DFT results

Task: estimate the HSE result for W<sub>2</sub>MoGeC<sub>4</sub> (No. 156) (-0.5% isotropic strain within the (11-20) plane).
Answer: density of states within about 0.2 eV of the Fermi level 0.330 states/eV per atom, energy relative to the unstrained cell 0.414 meV/atom and mean in-plane stress, positive in tension -1.498 GPa

Task: estimate the rev-vdW-DF2 result for AgBTe<sub>2</sub> (No. 12).
Answer: density of states within about 0.2 eV of the Fermi level 0.295 states/eV per atom

Q: What does HSE give for Hf<sub>5</sub>Zn (No. 189)?
A: The density of states within about 0.2 eV of the Fermi level is 0.395 states/eV per atom.

Task: estimate the WC+SOC result for TiPd<sub>2</sub> (No. 139) (+3% [100] uniaxial strain, lateral dimensions fixed).
Answer: density of states within about 0.2 eV of the Fermi level 0.711 states/eV per atom and mean Fermi velocity 3.099 10⁵ m/s

Task: estimate the DFT-LDA result for NiZn<sub>5</sub> (No. 155).
Answer: density of states within about 0.2 eV of the Fermi level 0.320 states/eV per atom

Q: What does HSE give for A15 V<sub>3</sub>Ir (shear strain of +1.5% between the [001] and [110] directions)?
A: The density of states within about 0.2 eV of the Fermi level is 0.343 states/eV per atom, the energy relative to the unstrained cell is 1.195 meV/atom and the shear stress is 1.894 GPa.

Task: estimate the HSE result for Sn2PbSi (P-6m2) (-1% uniaxial strain along [0001]).
Answer: density of states within about 0.2 eV of the Fermi level 0.132 states/eV per atom, energy relative to the unstrained cell 0.941 meV/atom and uniaxial stress, positive in tension -0.952 GPa

Task: estimate the DFT-LDA result for orthorhombic CdSSe2Sn3Te (Amm2, no. 38).
Answer: density of states within about 0.2 eV of the Fermi level 0.104 states/eV per atom